Mo/o-Hf0.5Zr0.5O2/Mo stack in short circuit ((001)-oriented Pca2_1 film, (110)-oriented metal), 8 cation planes thick, ordered alloy, bcc Mo strained to fit the film, abrupt single-domain model, polarization counted from cubic fluorite, with 1/2 O added and 1/2 H added for each outermost cation at its top interface, polarized toward the top interface; r2SCAN+rVV10 (remark: not checked against measurements); out-of-plane internal field E_int in the film (positive if parallel to the polarization): -0.7 MV/cm
W/o-Hf0.5Zr0.5O2/W stack in short circuit ((001)-oriented Pca2_1 film, (110)-oriented metal), bcc tungsten constrained to the film's in-plane cell, ordered alloy 8 cationic layers thick, one domain, sharp interfaces, 1/2 surplus oxygen per outer-layer cation on the top-electrode side, polarization defined against cubic fluorite and pointing away from that side; TASK on r2SCAN+rVV10 geometries (remark: not checked against measurements); out-of-plane internal field E_int in the film (positive if parallel to the polarization): 1.1 MV/cm
MFM capacitor at 0 V (ferroelectric: tetragonal P4mm PbTiO3 (001), both electrodes: Pt (001)), 13 cation planes thick, ending in PbO, fcc Pt strained to fit the film, abrupt single-domain model; RPBE on r2SCAN+rVV10 geometries (remark: not checked against measurements); out-of-plane internal field E_int in the film (positive if parallel to the polarization): -1.4 MV/cm